We ran r2SCAN+U on Mn2Sb2O7 in Fd-3m and found that its abs(m_spin) on Mn (SOC) is 4.31 Bohr magnetons. We ran r2SCAN+U on K4U3PuO12 in C2/m and found that its abs(m_spin) on Pu (SOC) is 3.38 Bohr magnetons. When Fe6Rh5Pt in P2/m is calculated with r²SCAN, the abs(m_spin) on Fe (SOC) is 3.38 Bohr magnetons, the abs(m_spin) on Rh (SOC) is 1.06 Bohr magnetons, the abs(m_spin) on Pt (SOC) is 0.49 Bohr magnetons and the total spin magnetic moment with spin-orbit coupling is 25.37 μB per formula unit. When Mn3NpO6F2 in C2/m is calculated with r2SCAN+U, the abs(m_spin) on Np (SOC) is 1.18 Bohr magnetons and the total spin magnetic moment with spin-orbit coupling is 13.92 μB per formula unit.